DFT results

Crystal	Space group	Case	Functional	Remark	Isotropic part of the ²⁹Si hyperfine tensor [MHz]	Anisotropic ²⁹Si hyperfine constant b (A∥ = a + 2b) [MHz]
4H-SiC	No. 186	defect pair of substitutional F on the C site and a N interstitial defect, 4H polytype, charge +1, spin 1/2, on the hexagonal site of C, about Cs symmetry, nucleus: Si with 1 N at 1.78 Å and 3 C at 1.86 to 1.87 Å, 1.78 Å from the atom with the most spin	DD-PBE0 on HSE06 geometries	a lower, rearranged state exists; the isotropic part lacks core polarization	18.8	0.25
Si	-	Ta interstitial defect, charge +1, spin 1, about C3v symmetry, nucleus: Si with 4 Si at 2.33 to 2.46 Å and 1 Ta at 2.44 Å, 2.44 Å from the atom with the most spin	r2SCAN on HSE06 geometries	the ground state is unsure; sensitive to the k-mesh; the isotropic part lacks core polarization	9.50	0.02
β-Si3N4	No. 176	substitutional C on the Si site, charge -3, spin 1/2, about C1 symmetry, nucleus: Si with 4 N at 1.72 to 1.74 Å, 2.51 Å from the atom with the most spin	DD-PBE0 on HSE06 geometries	this charge is never the stable one; the isotropic part lacks core polarization	-10.6	-0.99
α-quartz SiO2	No. 154	defect pair of substitutional B on the Si site and substitutional Mg on the Si site, charge -2, spin 1/2, about C1 symmetry, nucleus: Si with 4 O at 1.59 to 1.62 Å, 3.48 Å from the atom with the most spin	r2SCAN on HSE06 geometries	the isotropic part lacks core polarization	2.81	-0.46